DFT results

Crystal	Symmetry	Case	Theory	Remark	Volume [Å³ per atom]
InGa₂	I4/mmm	+1% biaxial strain in the (001) plane	HSE12s	doubtful: the k-mesh, or the interpolation on it, may be too coarse	21.6